{"compound": "Ca1 Mo2 O4", "space_group": "P-1", "system": "temperature: 300, mass of: Ca, mass: 112.0", "method": "Boltzmann equation in r2SCAN, with Ca's mass set to 112", "r2SCAN Boltzmann-transport lattice thermal conductivity κ_lat at room temperature, averaged over x, y and z, with the mass of one element artificially changed [W m⁻¹ K⁻¹]": 14.64, "phonon thermal conductivity κph in the highest-κ direction at room temperature, from the Boltzmann equation with r2SCAN and a modified mass for one element [W m⁻¹ K⁻¹]": 16.39, "lattice thermal conductivity along the least conductive direction at room temperature (BTE, r2SCAN, one element's atomic mass modified) [W m⁻¹ K⁻¹]": 11.44, "κ_lat anisotropy ratio (max/min) at room temperature from the r2SCAN phonon BTE with mass substitution on a single element": 1.43, "direction-averaged κL at room temperature without isotope scattering (r2SCAN phonon BTE, modified atomic mass for one element) [W m⁻¹ K⁻¹]": 15.52, "average phonon linewidth-to-frequency ratio at room temperature from the r2SCAN Boltzmann transport equation with the mass of one element modified [%]": 0.62}
{"compound": "N7 Pr3 Th4", "space_group": "R3", "method": "DFT (r2SCAN)", "width of the transparency window above the lowest plasmon [eV]": 0.26, "photon-energy span of the hyperbolic band [eV]": 0.00, "C* value in CIELAB colour space": 47, "CIE 1976 lightness (L*)": 42, "CIELAB a*": 47, "CIE 1976 colour parameter b*": -5}
{"compound": "Cs8TlPb6BiO12", "space_group": "R3", "method": "hybrid DFT (HSE06)", "ΔEf [eV/atom]": -1.17}
{"compound": "Mg3VO4", "space_group": "Cmmm", "method": "r2SCAN+U", "computed band gap Eg [eV]": 2.54}
{"compound": "Cu2Pa4O11", "space_group": "C2221", "method": "r2SCAN+U", "shear modulus [GPa]": 42.5, "Young modulus [GPa]": 115}
{"compound": "bismuth metasilicate (Bi2SiO5)", "space_group": "Cmc21", "method": "HSE06 with spin-orbit coupling", "direct–fundamental bandgap difference ΔEg in HSE06 with SOC [eV]": 0.03}
{"compound": "Na2 Ni1 O4 Sn1", "space_group": "P2/m", "method": "r2SCAN+U", "remark": "without scattering by spins", "lattice thermal conductivity along the a axis at room temperature from the Boltzmann transport equation with r2SCAN+U [W m⁻¹ K⁻¹]": 9.49, "b-axis κL at room temperature from the phonon BTE with r2SCAN+U [W m⁻¹ K⁻¹]": 12.88, "c-axis lattice thermal conductivity at room temperature from the Boltzmann transport equation with r2SCAN+U [W m⁻¹ K⁻¹]": 6.28, "largest eigenvalue of κ_lat (r2SCAN+U, phonon BTE, T = 300 K) [W m⁻¹ K⁻¹]": 12.88, "average lattice thermal conductivity of the isotopically pure crystal at room temperature (BTE, r2SCAN+U) [W m⁻¹ K⁻¹]": 9.51}
{"compound": "As1 Na1 O5 Ti1", "space_group": "P21/c", "method": "HSE06+D3", "computed direct band gap [eV]": 4.98, "volumetric mass density [g/cm^3]": 4.00}
{"compound": "C5 Ti4 V1", "space_group": "I4/m", "system": "spin-orbit: if heavy", "method": "r2SCAN with the coupling to phonons", "Sommerfeld coefficient γ (r2SCAN, SOC-corrected where applicable) [mJ/(mol K²)]": 8.73}
{"compound": "Mn9 O28 Pm7", "space_group": "Cm", "method": "r2SCAN+U", "volumetric mass density [g/cm^3]": 6.42, "formation energy with respect to competing phases [meV per atom]": 20}
{"compound": "ordered GeSe0.5S0.5", "space_group": "Pmc21", "method": "rev-vdW-DF2", "volumetric mass density [g/cm^3]": 4.78, "formation energy with respect to competing phases [meV per atom]": 9}
{"compound": "zinc-blende aluminium nitride", "method": "r2SCAN+rVV10", "ΔEf [eV/atom]": -1.65, "lab value": "AlN (wurtzite, P63mc): formation enthalpy -318.4 kJ/mol, or -1.65 eV/atom (300 K)"}
{"compound": "ZnTiO3", "space_group": "C2/m", "method": "DFT (r2SCAN)", "average volume per atom [Å3/atom]": 11.1}
{"compound": "C2 Y3", "space_group": "R-3m", "system": "spin-orbit: if heavy", "method": "DFT (r2SCAN)", "lowest principal value of ρe-ph at room temperature from r2SCAN with any correction for spin-orbit interaction [μΩ-cm]": 21.03, "resistivity along the most resistive direction divided by that along the least resistive (r²SCAN, any spin-orbit correction included)": 20.03, "r2SCAN Ziman electron-phonon resistivity at 77 K, SOC-corrected where applicable [μΩ-cm]": 3.31, "temperature coefficient of the phonon-limited resistivity at room temperature (r2SCAN, with any spin-orbit correction) [% per K]": 0.412, "Drude relaxation time at room temperature (r2SCAN, with any spin-orbit correction) [fs]": 38.8, "unscreened plasma frequency ωp from the r²SCAN functional [eV]": 2.03}
{"compound": "half-Heusler LiAlGe", "system": "temperature: 300", "method": "Boltzmann equation in r2SCAN", "isotropic average of the lattice thermal conductivity at room temperature at the r2SCAN level [W m⁻¹ K⁻¹]": 18.8, "smallest principal value of the lattice thermal conductivity tensor at room temperature from the Boltzmann transport equation with r²SCAN [W m⁻¹ K⁻¹]": 18.77, "ratio of largest to smallest principal lattice thermal conductivity at room temperature from the phonon Boltzmann equation at the r²SCAN level": 1.00, "mean relative phonon linewidth at room temperature (BTE, r2SCAN) [%]": 0.86, "off-diagonal share of the lattice thermal conductivity at room temperature from r2SCAN Boltzmann transport [%]": 0.85}
{"compound": "O8 Sn1 Ti3", "space_group": "Immm", "method": "DD-r2SCANH with spin-orbit coupling", "offset of the lowest direct gap above the band gap computed with DD-r²SCANH [eV]": 0.00}